[MACE-MPA-0 (machine-learned potential)] Sn7Ge9 [P3m1], neutral point defect V_Ge (site 9 of 9), 48-atom supercell, Ge-rich conditions: defect formation energy = 1.17 eV
[DSH] chalcopyrite CuGaTe2 [I-42d]: calculated widest gap near the Fermi level = 1.601 eV, calculated gap between filled and empty levels = 1.601 eV; vs expt.: band gap 1.23 eV (chalcopyrite)
[hybrid DFT (HSE06)] Pt5Se6Te4 [P-1], neutral Pt-on-Te antisite (site 1 of 2), 30-atom cell: density of states within about 0.4 eV of the Fermi level = 0.167 states/eV per atom
[TM] alpha-ZrNCl [Pmmn], sheet, 3 layers: electron affinity = 4.59 eV
[DFT-PBEsol] Sr2Mo3WS12 [C2]: volume = 22.8 Å³/atom
[DFT (LDA)] anti-CdCl2-type Cs2O(11-20) surface [R-3m], 12.4 Å thin film: calculated band gap = 0.73 eV; vs expt.: Cs2O (R-3m): band gap 2.0 eV (n-type)
[r²SCAN+rVV10] RuNi(11-20) surface [P3m1], 7.9 Å thin film: density of states within about 0.2 eV of the Fermi level = 1.570 states/eV per atom
[PET-OMAD-S (machine-learned potential)] In2Al3GaP6 [Cm]: shear modulus (Hill average) = 34.25 GPa, Young's modulus (Hill average) = 87.96 GPa, highest zone-centre vibration of the computed cell = 452.9 cm⁻¹, energy of mixing from InGa2P3 and InAl2P3 in the C2/m structure = -3.594 meV/atom, Poisson's ratio (Hill average) = 0.284, Vickers hardness (empirical estimate) = 5.172 GPa